WMnPt2 (P4/mmm, No. 123) by r2SCAN => average Bader volume per W atom 13.4 Å3, average Bader volume per Mn atom 10.7 Å3, average Bader volume per Pt atom 17.9 Å3
ZnMnSnF6 (P-31c) by r2SCAN+U => B_0 71 GPa
Mg7Pt2Au2 (Imm2, No. 44) by r2SCAN => electronic density of states N(E_F) with SO coupling 0.30 per eV per atom
NaPbCl3 (Cmcm, No. 63) by r2SCAN+rVV10 => enthalpy of formation -1.67 eV per atom
LaY3Al4 (P4/mmm, No. 123) by r2SCAN => DOS(E_F) 0.33 per eV per atom
Y3AgAl3 (C2/m, No. 12) by r2SCAN => Ag–Al nearest-neighbor distance 2.60 Å, d_NN(Al–Al) 2.61 Å, Y–Al nearest-neighbor distance 3.09 Å
Ca3Pt8Bi (R3m, No. 160) by r2SCAN => unscreened free-carrier plasma energy ħω_p 3.35 eV, smallest eigenvalue of the unscreened plasma frequency tensor 2.88 eV, lowest bulk plasmon energy 11.68 eV, negative of the ratio of the real to the imaginary part of the permittivity at 633 nm 0.02, opaque-surface solar absorptance α_sol 40 %, daylight transmittance of a 10 nm film 22 %
Ni3CuZn4 (I4/mmm, No. 139) by r2SCAN => hyperbolic bandwidth 0.00 eV, mean imaginary dielectric constant ε₂ due to interband transitions at wavelengths of 800 to 2500 nm 23
LiPu2F8 (C2/m, No. 12) by r2SCAN => Pu-site μ_spin magnitude (incl. SOC) 3.90 μB
Sc4Ni2CuZn (R-3m) by r2SCAN => ε_1 at 633 nm 1.3, imaginary part of the dielectric function at 633 nm 7.0
C35H24N2O14Rh2 (P-1, No. 2) by r2SCAN+rVV10 => band-gap shift per unit pressure 19.6 meV/GPa, calculated bandgap volume deformation potential α_V -0.23 eV, calculated V(∂E_g^dir/∂V) -0.24 eV, bulk modulus −V(∂P/∂V) 11.8 GPa
ScFe2C2 (Fddd, No. 70) by r2SCAN => reflectivity at 450 nm 46 %, reflectivity at 550 nm 50 %, reflectivity at 633 nm 49 %, reflectivity at 650 nm 49 %